Calculated properties

crystal, symmetry, theory, surface formation energy [J/m2]
OsIr₃(202̄1), P6₃/mmc, r2SCAN, 2.80